First-principles data

Task: estimate the r2SCAN+D4 result for the point defect Al_As (q = 0) (site 2 of 3) in Al2AsSb (space group P3m1, #156) (supercell size: 48 atoms).
Answer: calculated widest gap in the density of states around E_F 0.504 eV and calculated E_LUMO − E_HOMO 0.000 eV

Q: What does PBEsol give for Zn5S2Se2Te (space group Imm2, #44)?
A: The average electron effective mass is 0.11 mₑ.

Task: estimate the r²SCAN result for Zr2Si (space group I4/mcm).
Answer: D(E) averaged from about 0.4 eV below to about 0.4 eV above E_F 0.492 states/eV per atom

Q: What does PBEsol give for the (11-20) surface of CuPt-ordered GaAlAs2 (space group R3m) (4.0 Å film)?
A: The average nearest-neighbor distance is 2.405 Å, the z_max − z_min of the slab's atomic positions is 2.511 Å and the shortest interatomic distance d_min is 2.403 Å.